formula & case & theory & remark & molecular adsorption energy (negative if bound) [eV] \\
\hline
bare molybdenum(110) & MoCl5 adsorbed on a full inhibitor layer of (dimethylamino)trimethylsilane (bound by SiMe3(NMe2) → SiC5H14N* + ½ H2; 2.0 per nm²), less one molecule per cell,, cell footprint 1.54 nm² & rev-vdW-DF2//r2SCAN+rVV10 & not checked against measurements & -6.75 \\
bare tungsten(110) & HfCl4 adsorbed on a full inhibitor layer of dichlorodimethylsilane (bound by SiMe2Cl2 → SiC2H6* + 2 Cl*; 2.0 per nm²), cell footprint 1.48 nm² & r2SCAN+rVV10 & not checked against measurements; the inhibitors move aside, over an unknown barrier & -1.15 \\
bare (100) face of TiN & tricarbonyl(2,3-dimethylbutadiene)ruthenium adsorbed on a full inhibitor layer of ethanol (bound by EtOH → C2H5O* + ½ H2; 6.7 per nm²), less one molecule per cell,, cell footprint 1.78 nm² & optB88-vdW//r2SCAN+rVV10 & not checked against measurements; its electronic state is in doubt & -0.78 \\
amorphous Si3N4 with 4.3 NH2 and 4.3 NH per nm² & 1,3-dimethylimidazol-2-ylidene adsorbed, 1.16 nm² cell & r2SCAN+rVV10 & not checked against measurements; one patch of a glass that a learned potential made; the slab has a lower form & -0.96 \\
a-SiO$_{2}$ (4.1 OH/nm²) & MoCl5 adsorbed on a full inhibitor layer of (dimethylamino)trimethylsilane (bound by SiMe3(NMe2) + H* → SiC3H9* + C2H7N; 2.8 per nm²), less one molecule per cell,, cell footprint 1.45 nm² & optB88-vdW//r2SCAN+rVV10 & not checked against measurements; one patch of a glass that a learned potential made; the slab has a lower form & -0.86 \\
bare Ru(0001) & chlorotrimethylsilane adsorbed, 1.01 nm² cell & rev-vdW-DF2//r2SCAN+rVV10 & this method missed its lab check on desorption & -0.68 \\
bare Cu(111) & triethylaluminium adsorbed, 0.88 nm² cell & optB88-vdW//r2SCAN+rVV10 & not checked against measurements; crowded by its periodic images & -1.10 \\
a-HfO$_{2}$ (6.7 OH/nm²) & H2O adsorbed on a full inhibitor layer of trimethoxy(propyl)silane (bound by Si(nPr)(OMe)3 + H* → SiC5H13O2* + CH4O; 2.5 per nm²), cell footprint 1.19 nm² & optB88-vdW//r2SCAN+rVV10 & r2SCAN+rVV10 missed its lab check on layers' densities and losses; one patch of a glass that a learned potential made & -0.63 \\
a-Ta$_{2}$O$_{5}$ (4.7 OH/nm²) & MoO2Cl2 adsorbed on a full inhibitor layer of acetic acid (bound by AcOH + OH* → C2H3O2* + H2O; 3.9 per nm²), cell footprint 1.27 nm² & rev-vdW-DF2//r2SCAN+rVV10 & not checked against measurements; one patch of a glass that a learned potential made; the slab has a lower form & -1.05 \\
a-Al$_{2}$O$_{3}$ (7.2 OH/nm²) & HfCl4 adsorbed on a full inhibitor layer of acetic acid (bound by AcOH + OH* → C2H3O2* + H2O; 5.4 per nm²), less one molecule per cell,, cell footprint 1.11 nm² & r2SCAN+rVV10 & not checked against measurements; includes a rearrangement of the surface; one patch of a glass that a learned potential made; the reference layer relaxed to a lower form; the slab has a lower form & -1.74 \\
Si(110) surface with each topmost Si atom capped by one hydrogen atom & Si2H6 adsorbed, cell footprint 1.25 nm² & optB88-vdW//r2SCAN+rVV10 & not checked against measurements & -0.34 \\
bare cobalt(0001) & TiCl4 adsorbed, cell footprint 0.84 nm² & r2SCAN+rVV10 & - & -2.69 \\